* BeAg24Ca7F48 (space group Cm), (20-1) surface: DFT-r2SCAN (remark: may be polar) surface energy γ 0.40 J m⁻²
* Nb7Ba2O8Se2 (space group I4/mmm): DFT-r2SCAN bulk modulus 120 GPa